First-principles data

a 4-atom Ti cluster on bare WC(0001), ending in W, lowest flat-lying form / r²SCAN+rVV10 / shortest Ti-Ti distance within the cluster 2.62 Å / shortest distance to a surface W atom 2.55 Å / net Bader charge on the cluster 2.33 e / net Hirshfeld spin moment on the cluster 1.2 μB / adhesion energy against the free cluster frozen in this shape (positive if bound) 13.61 eV
amorphous SiO2 with 4.1 OH per nm², reaction [CH3O3S]* + Ru(tmm)(CO)3 → [CH3O3S]Ru(tmm)(CO)2* + CO (Ru(tmm)(CO)3 = tricarbonyl(trimethylenemethane)ruthenium) at a full inhibitor layer of methanesulfonic acid (bound by MeSO3H + OH* → CH3SO3* + H2O; 3.4 per nm²), 1.45 nm² cell, gas at 10 Pa / transition-state theory on optB88-vdW//r²SCAN+rVV10 (remark: not checked against measurements; one patch of a glass that a learned potential made; the slab has a lower form; with estimated vibrations) / log10 of the rate constant of desorption of the gaseous product in s⁻¹ (250 °C) 12.9
hexagonal aluminium nitride in P6₃mc, no. 186, interstitial H atom at the (112̄0) PSF, R = 1/2[11̄01], q = +1 / DFT (r2SCAN) (remark: not checked against measurements) / segregation energy (on the lowest site in the fault, negative if bound) -0.764 eV
GaP(001) 2×2 surface under H coverage, neutral Al atom on Ga's site, one H atom per surface dimer, 1.18 nm² supercell / r²SCAN+rVV10 / mean length of the Al atom's bonds to the host (in the second atomic layer) 2.39 Å / mean length of the Al atom's bonds to the host (in the fourth atomic layer) 2.39 Å / mean length of the Al atom's bonds to the host (in the sixth atomic layer) 2.36 Å / mean length of the Al atom's bonds to the host (in the eighth atomic layer) 2.37 Å / mean length of the Al atom's bonds to the host (in the tenth atomic layer) 2.36 Å
bare Ru(0001) versus bare amorphous Al2O3, initial uptake of bis(ethylcyclopentadienyl)ruthenium with no inhibitor, p_precursor = 10 Pa / transition-state theory on optB88-vdW//r²SCAN+rVV10 (no better than guessing on published processes) (remark: r2SCAN+rVV10 missed its lab check on sticking probabilities; first steps on ideal surfaces, not a film's selectivity; one patch of a glass that a learned potential made; the limits are for a further step that takes 1 s or no time; this approach missed its lab check on selectivity; uptake on Ru(0001) may be too high; uptake on bare Al2O3 may be too high) / lower limit of log10 of the uptake rate on Ru(0001) over that on bare Al2O3 (250 °C) 0.0 / lower limit of log10 of the uptake rate on Ru(0001) over that on bare Al2O3 (350 °C) 8.0 / upper limit of log10 of the uptake rate on Ru(0001) over that on bare Al2O3 (250 °C) 17.4 / upper limit of log10 of the uptake rate on Ru(0001) over that on bare Al2O3 (350 °C) 17.4
single gas-phase pair of neutral Cl and Re atoms, lowest electronic state found, head-on collision, vs. center-of-mass energy / scalar-relativistic CCSD(T) (remark: not checked against measurements; lacks spin-orbit coupling, which matters here) / distance of closest approach (at 1 eV) 1.745 Å / distance of closest approach (at 3 eV) 1.676 Å / distance of closest approach (at 10 eV) 1.530 Å / distance of closest approach (at 30 eV) 1.320 Å / distance of closest approach (at 100 eV) 1.061 Å
the gas-phase dissociative electron attachment e⁻ + MoCpH(CO)2 → MoH(CO)2⁻ + Cp / B2GP-PLYP-D3(BJ)//ωB97X-D3(BJ) (remark: not checked against measurements; a ground state's spin is unsure) / thermochemical threshold energy at 0 K 2.89 eV
pristine molybdenum (110) substrate, N atom (bonded to 3 H, and to Mo of the surface) of intact adsorbed NH3, θ = 0.89 nm⁻² / r²SCAN ΔSCF on r²SCAN+rVV10 geometries / core-level N 1s binding energy (from the Fermi level, calibrated to one measured line) 400.13 eV
P21/c HfO₂ co-doped with 12.5% Gd and 6.25% Ti on the cation sublattice, charge-compensated by vacancies on 3.12% of O sites, fully relaxed Hf₂₆Gd₄Ti₂O₆₂ supercell, one special quasi-random structure / r²SCAN+rVV10 / mean Bader charge of Gd 2.20 e / mean Bader charge of Hf 2.71 e / mean Bader charge of Ti 2.32 e / mean Bader charge of O -1.35 e
interstitial O at the asymmetric 52.2° grain boundary (3 -4 0)/(2 -11 10) (Σ75) in fcc Rh, site ranked 20 of 164 from the most stable by a learned potential, 0.92 solute atoms per nm² / r²SCAN + Landauer transport (remark: this method missed its lab check on pure metals' clean boundaries; the solute changed the boundary's structure) / specific resistance added to the clean boundary's 0.006 fΩ m² / specific resistance 0.420 fΩ m² / mean electron reflection probability (incident from the (3 -4 0) grain) 49.7 % / mean electron reflection probability (incident from the (2 -11 10) grain) 49.2 % / Landauer conductance per area 1.178 ×10¹⁵ S/m²
bare Cu(111) versus methylated amorphous SiO2 (a model of SiOCH), with 2.8 Si-CH3 and 1.4 OH per nm², initial uptake of bis(cyclopentadienyl)ruthenium after the inhibitor bis(dimethylamino)dimethylsilane (100 Pa; a layer with a one-molecule gap in each cell wherever it stays, which leaves SiOCH with none), precursor at 10 Pa / transition-state theory on r²SCAN+rVV10 (no better than guessing on published processes) (remark: this method missed its lab check on sticking probabilities; first steps on ideal surfaces, not a film's selectivity; one patch of a glass that a learned potential made; the slab may have a lower form; this approach missed its lab check on selectivity; uptake on Cu(111) may be too high; uptake on SiOCH may be too low) / log10 of the uptake rate on Cu(111) over that on SiOCH (150 °C) 18.2 / log10 of the uptake rate on Cu(111) over that on SiOCH (250 °C) 14.0 / log10 of the uptake rate on Cu(111) over that on SiOCH (350 °C) 11.1
tetragonal SrNi₂P₂ in I4/mmm, no. 139, after r2SCAN structural relaxation / DFT (r2SCAN) / product ρλ of resistivity and mean free path (constant mean free path, along a) 8.30 ×10⁻¹⁶ Ω m² / product ρλ of resistivity and mean free path (constant mean free path, along c) 25.3 ×10⁻¹⁶ Ω m² / product ρλ of resistivity and mean free path (constant mean free path, from the conductivity's mean over directions) 10.7 ×10⁻¹⁶ Ω m²
gaseous NCl2Br, name: bromodichloroamine / PBE0-D3(BJ)//ωB97X-D3(BJ) / vertical ionization energy 9.97 eV
B1-phase AlN with Lu occupying 25% of cation sites, fully relaxed Al₃₆Lu₁₂N₄₈ supercell, one special quasi-random structure / HSE06 on r²SCAN+rVV10 geometries (remark: the same calculation in r2SCAN+rVV10 missed its lab check) / energy relative to the wurtzite phase 308.6 meV per formula unit
dissociative ionization of gaseous HfF₃(NH₃) to HfF₃⁺ + NH₃ + 2e⁻ by electron impact / CCSD(T)//ωB97X-D3(BJ) (remark: not checked against measurements) / thermochemical threshold energy at 0 K 8.92 eV
gaseous Hf(NCO)2, name: bis(isocyanato)hafnium / B2GP-PLYP-D3(BJ)//ωB97X-D3(BJ) / electronic energy of the triplet relative to the singlet 0.54 eV